First-principles data

formula, symmetry, method, result
tetragonal Li2YAsO, P4/mmm, DFT (r2SCAN), electron effective mass for density of states calculations 0.25 m_0; N_c at 300 K 3.2e+18 cm⁻³; energy separation between the two lowest conduction bands 2.70 eV; hole eff. mass 0.16 m_0; hole DOS effective mass 1.3 m_0; N_v at 300 K 3.6e+19 cm⁻³
chalcopyrite BeSiP2, -, DFT (r2SCAN), electron effective mass for density of states calculations 1.1 m_0; N_c at 300 K 3.1e+19 cm⁻³; energy separation between the two lowest conduction bands 0.00 eV; hole eff. mass 0.43 m_0; hole DOS effective mass 1.5 m_0; N_v at 300 K 4.5e+19 cm⁻³
tetragonal Li2CaSnS4, I-42m, DFT (r2SCAN), electron effective mass for density of states calculations 0.97 m_0; N_c at 300 K 2.4e+19 cm⁻³; energy separation between the two lowest conduction bands 1.36 eV; hole eff. mass 1.2 m_0; hole DOS effective mass 1.1 m_0; N_v at 300 K 2.9e+19 cm⁻³
MgSiO3, Pna21, DFT (r2SCAN), electron effective mass for density of states calculations 0.44 m_0; N_c at 300 K 7.3e+18 cm⁻³; energy separation between the two lowest conduction bands 1.69 eV; hole eff. mass 6.2 m_0; hole DOS effective mass 5.4 m_0; N_v at 300 K 3.1e+20 cm⁻³
Hf2ON2, P1, DFT (r2SCAN), electron effective mass for density of states calculations 0.64 m_0; N_c at 300 K 1.3e+19 cm⁻³; energy separation between the two lowest conduction bands 0.68 eV; hole eff. mass 2.0 m_0; hole DOS effective mass 3.1 m_0; N_v at 300 K 1.4e+20 cm⁻³
K3Mg2VF9, P-3m1, r²SCAN+U, electron effective mass for density of states calculations 0.33 m_0; N_c at 300 K 4.8e+18 cm⁻³; spacing of the two lowest conduction bands in the spin channel of the CBM 1.00 eV; energy offset to the CBM of the other spin channel 0.18 eV; hole eff. mass 42 m_0; hole DOS effective mass 36 m_0
C22H26N4O4, P-1, r²SCAN+rVV10, electron effective mass for density of states calculations 5.9 m_0; N_c at 300 K 3.6e+20 cm⁻³; energy separation between the two lowest conduction bands 0.11 eV; hole eff. mass 6.6 m_0; hole DOS effective mass 5.4 m_0; N_v at 300 K 3.2e+20 cm⁻³
NaIn2UBr6, R3, r²SCAN+U, electron effective mass for density of states calculations 2.1 m_0; N_c at 300 K 7.7e+19 cm⁻³; spacing of the two lowest conduction bands in the spin channel of the CBM 0.13 eV; energy offset to the CBM of the other spin channel 0.11 eV; hole DOS effective mass 17 m_0; N_v at 300 K 1.7e+21 cm⁻³
tetragonal Ba2TiO3F, P4/nmm, r²SCAN+U, electron effective mass for density of states calculations 2.4 m_0; N_c at 300 K 9.1e+19 cm⁻³; spacing of the two lowest conduction bands in the spin channel of the CBM 0.00 eV; hole eff. mass 8.8 m_0; hole DOS effective mass 12 m_0; N_v at 300 K 1e+21 cm⁻³
triclinic C10H16ClN2S4Sb, P-1, r²SCAN+rVV10, electron effective mass for density of states calculations 2.3 m_0; N_c at 300 K 8.7e+19 cm⁻³; energy separation between the two lowest conduction bands 0.24 eV; hole eff. mass 17 m_0; hole DOS effective mass 12 m_0; N_v at 300 K 1e+21 cm⁻³
SrMg3GeN4, Cm, DFT (r2SCAN), electron effective mass for density of states calculations 0.28 m_0; N_c at 300 K 3.8e+18 cm⁻³; energy separation between the two lowest conduction bands 2.08 eV; hole eff. mass 1.4 m_0; hole DOS effective mass 3.6 m_0; N_v at 300 K 1.7e+20 cm⁻³
SrSiO3, R-3c, DFT (r2SCAN), electron effective mass for density of states calculations 0.48 m_0; N_c at 300 K 8.3e+18 cm⁻³; energy separation between the two lowest conduction bands 1.33 eV; hole eff. mass 15 m_0; hole DOS effective mass 21 m_0; N_v at 300 K 2.5e+21 cm⁻³
tetragonal Cs2SnBrCl3, I4mm, r²SCAN+rVV10, electron effective mass for density of states calculations 0.83 m_0; N_c at 300 K 1.9e+19 cm⁻³; energy separation between the two lowest conduction bands 0.00 eV; hole eff. mass 0.22 m_0; hole DOS effective mass 0.77 m_0; N_v at 300 K 1.7e+19 cm⁻³
monoclinic BaPuCl4, C2/c, r²SCAN+rVV10, electron effective mass for density of states calculations 5.5 m_0; N_c at 300 K 3.3e+20 cm⁻³; spacing of the two lowest conduction bands in the spin channel of the CBM 0.04 eV; energy offset to the CBM of the other spin channel 0.54 eV; hole eff. mass 43 m_0; hole DOS effective mass 21 m_0
monoclinic CsK2Np3S8, Pc, r²SCAN+rVV10, electron effective mass for density of states calculations 3.7 m_0; N_c at 300 K 1.8e+20 cm⁻³; spacing of the two lowest conduction bands in the spin channel of the CBM 0.00 eV; energy offset to the CBM of the other spin channel 1.03 eV; hole eff. mass 5.5 m_0; hole DOS effective mass 2.4 m_0
monoclinic Sn2VCl6, P21/c, r²SCAN+U+rVV10, electron effective mass for density of states calculations 1.9 m_0; N_c at 300 K 6.4e+19 cm⁻³; spacing of the two lowest conduction bands in the spin channel of the CBM 0.08 eV; hole eff. mass 37 m_0; hole DOS effective mass 16 m_0; N_v at 300 K 1.6e+21 cm⁻³